At the optB88-vdW//rev-vdW-DF2 level, the elementary step Ni(CO)₃* → Ni(CO)₂* + CO* on NiAl(110) with mixed Al/Ni termination (remark: this method puts whole depositions too far uphill) shows a reaction energy relative to isolated adsorbed species, without coadsorbate interactions of -0.04 eV.

According to CCSD(T)//ωB97X-D3(BJ), the gas-phase dissociative ionization e⁻ + Si2F6 → SiF3⁺ + SiF3 + 2 e⁻ (parent molecule: hexafluorodisilane) (remark: not checked against measurements) has a thermochemical reaction threshold ΔE(0 K) of 12.79 eV.

According to rev-vdW-DF2, BH₂N(CH₃)₂ on the (110) surface of molybdenum has a change in zero-point energy upon adsorption of -0.01 eV, a net Bader charge of the adsorbate of -0.61 e, a Δφ on adsorption at 1.12 nm² per adsorbate of -0.72 eV and an ω_max of the adsorbate (harmonic) of 3001 cm^-1.

At the ωB97M-V//r2SCAN+rVV10 level, the reaction O-H* + Hf(NEtMe)4 → O-Hf(NEtMe)3* + HNEtMe (Hf(NEtMe)4 = tetrakis(ethylmethylamido)hafnium) at a full inhibitor layer of trimethoxy(propyl)silane (bound by Si(nPr)(OMe)3 + H* → SiC5H13O2* + CH4O; 2.5 per nm²), less one molecule per cell, on amorphous HfO2 with 6.7 OH per nm² (1.19 nm² cell) (remark: not checked against measurements; one patch of a glass that a learned potential made) shows an ETS − E(separated reactants) of 0.16 eV, a ΔETS = ETS(with inhibitor) − ETS(without inhibitor), best site on each surface of 2.41 eV, a reaction energy to the adsorbed products, relative to the separated reactants of -1.08 eV and a reaction energy from the separated reactants to the separated products of -0.74 eV.